Formula & Space group & Case & Theory & Average nearest-neighbor distance [angstrom] & Slab thickness between the outermost nuclei [angstrom] & Shortest interatomic distance d$_{min}$ [angstrom] \\
\hline
Ti2ZnSi & Pmmm & (110) surface, 4.5 Å film & PBEsol & 2.605 & 2.931 & 2.520 \\